First-principles data

Sn4SiGe3O16 (Pmm2) was studied in LDA (remark: doubtful: it includes the strain energy of another functional's geometry), where its excess enthalpy over a mechanical mixture of I41md SnGeO4 and I41md SnSiO4 equals 4.827 meV/atom. Sn4Si3GeO16 (Pmm2) was studied in PBE (remark: doubtful: the cell and its end members may not have kept one structure), where its excess enthalpy over a mechanical mixture of I41md SnGeO4 and I41md SnSiO4 equals 4.180 meV/atom.